one H2S molecule on free-standing monolayer h-BN with a triangular nine-atom hole (six B and three N) whose 9 rim atoms each carry one H, physisorbed configuration; r2SCAN+rVV10; centre-of-mass distance to the sheet's mid-plane: 1.85 Å; in-plane separation between the molecular center of mass (COM) and the center of the defect: 0.95 Å; angle between the line from the molecule's S to the mean of its H and the normal that points away from the sheet: 108 degrees; net charge of the molecule from Bader analysis: 0.00 e; d_min(H_mol–N_sheet): 2.37 Å; d_min(S_mol–H_sheet): 2.79 Å
polar orthorhombic (Pca21) Hf0.5Zr0.5O2 with Sc on 6.25% of the cation sites and compensating vacancies on 1.56% of the O sites, (111) film at +1% biaxial strain, one quasi-random Hf15Zr15Sc2O63 cell, single domain, axis 1 the long one and 3 along the polarization as counted from fluorite; r2SCAN+rVV10 (remark: not checked against measurements); d33,f (clamped film, out-of-plane): -0.88 pm/V
free-standing (111) slab of polar orthorhombic (Pca21) Hf0.5Zr0.5O2 with 8 cation layers, polar along c, Hf and Zr ordered in alternate layers, after adsorption of 4 H2O on each face of the 45 Å² cell; one-shot HSE06 on r2SCAN+rVV10 orbitals and geometries (remark: the same calculation in r2SCAN+rVV10 missed its lab check; includes the effect of the field from its faces' net charge); mean H2O uptake energy per molecule, relative to the adsorbate-free film (negative if downhill): -0.985 eV
cubic indium arsenide (F-43m), In-site Ca at the (111) ISF, -1 charge state, referenced to the corresponding bulk site on the energetically favored side of the polar fault; r2SCAN (VASP) (remark: not checked against measurements; uncertain by about 0.005 eV from the potential step across the fault); E_seg (hexagonal stacking, 0.4 Å from the fault midplane toward the cation face): -0.072 eV; relative energy of the site in a hexagonally stacked layer 3.1 Å from the fault centre towards the anion-terminated face: -0.045 eV; site energy at 4.0 Å from the fault center toward the cation face (cubic stacking): -0.016 eV; site energy at 11.1 Å from the fault center toward the cation face (cubic stacking): 0.028 eV
the reaction CNH* → NH* + C* on Si-terminated ZrSi2(021) (axes c < a < b); rev-vdW-DF2 (remark: not checked against measurements); ΔEr (each adsorbed species calculated separately): -1.45 eV
the reaction Ir(CH3CH(CH2)CH3)(CO)3* → Ir(CH3C(CH2)CH3)(CO)3* + H* on Al/Ir-terminated IrAl(110); harmonic transition-state theory on optB88-vdW//rev-vdW-DF2 (remark: the same calculation in rev-vdW-DF2 missed its lab check on barriers; further bonds break past the saddle); log10 k_fwd (s⁻¹) at 200 °C: 7.6; log10 k_fwd (s⁻¹) at 300 °C: 8.6; log10 k_fwd (s⁻¹) at 400 °C: 9.3; common logarithm of the rate constant of the back reaction in s⁻¹ per site, at 300 °C and unit coverages: 5.6
gaseous AlH(NMe3), name: hydrido(trimethylamine)aluminium; B2GP-PLYP-D3(BJ)//ωB97X-D3(BJ) (remark: not checked against measurements); ionisation energy (vertical): 6.44 eV; adiabatic ionization potential: 6.08 eV
OH-terminated amorphous SiO2 (4.1 OH nm⁻²), reaction [C2H3O2]* + WF6 → F* + [C2H3O2]WF5 at a full inhibitor layer of acetic acid (bound by AcOH + OH* → C2H3O2* + H2O; 3.4 per nm²), supercell area 1.45 nm², p_gas = 10 Pa; transition-state theory on r2SCAN+rVV10 (remark: not checked against measurements; one patch of a glass that a learned potential made; the slab has a lower form; with estimated vibrations); EA (Arrhenius) for volatile product desorption at 400 °C: 1.03 eV; log10(A_des / s⁻¹) for the gaseous product at 400 °C: 20.0; log10 k in s⁻¹ for the product desorption step at 400 °C: 12.3
Ru adatom on Au(100); transition-state theory on RPBE with r2SCAN+rVV10's prefactor (remark: the same calculation in r2SCAN+rVV10 missed its lab check on barriers; the adatom is metastable, as it's lower once it enters or rearranges the surface); Γ_hop per path in the easiest direction at 25 °C: 2.1e-07 s⁻¹; Γ_hop per path in the easiest direction at 100 °C: 0.0016 s⁻¹; Γ_hop per path in the easiest direction at 250 °C: 44 s⁻¹; Γ_hop per path in the easiest direction at 400 °C: 13000 s⁻¹
CuAu-type InGaAs2, Nb at the Ga position (Nb_Ga), total spin moment of 1 μB in the +1 charge state and 2 μB in the 0 charge state; HISS; mass-weighted lattice relaxation ΔQ between the +1 and 0 charge states: 1.52 amu^½ Å; max. atomic displacement, +1/0: 0.06 Å
zinc-blende SiGe, H interstitial (H_i), an ordered alloy, charge 0, spin 1/2, about C3v symmetry, nucleus: Ge with 4 Si at 2.40 to 2.42 Å, 4.0 Å from the atom with the most spin, mean of 3 alike; r2SCAN on HSE06 geometries (remark: this charge is never the stable one; probably depends on the cell's size; sensitive to the k-mesh; the isotropic part lacks core polarization); isotropic ⁷³Ge hyperfine constant: -2.83 MHz; ⁷³Ge axial hyperfine parameter b (defined by A∥ = a + 2b): -1.46 MHz
cubic RhBe (Pm-3m), crystal structure from r2SCAN; DFT-PBEsol; G/A (ballistic) across (001): 1.40 ×10¹⁵ S/m²; G/A (ballistic) across (110): 1.43 ×10¹⁵ S/m²; G/A (ballistic) across (111): 1.44 ×10¹⁵ S/m²